DFT results

Formula	System	Method	Remark	Zr 3d5/2 BE shift from the substrate signal [eV]
ZrO2(-111) (monoclinic, clean surface)	surface Zr atom (bonded to 6 O and 2 H, and to B of the adsorbate; 1.3 Å below the adsorbate-free surface's top heavy atom) beside reacted B2H6 (rearranged), coverage 0.75 per nm²	HSE06 ΔSCF on r2SCAN+rVV10 geometries	its lab check passed, but had no case like this; other products may be lower; less sure for a transition metal in a compound	0.07